Simulation summary

At the r2SCAN level, W segregated at the Σ5 (310)[001] symmetric tilt grain boundary in fcc Rh (most stable solute configuration, Γ = 1/0.91 atoms/nm²) shows a shortest W-Rh distance from the solute of 2.60 Å, a Bader charge of the W solute of 1.21 e and a Voronoi volume of the W solute of 13.5 Å³.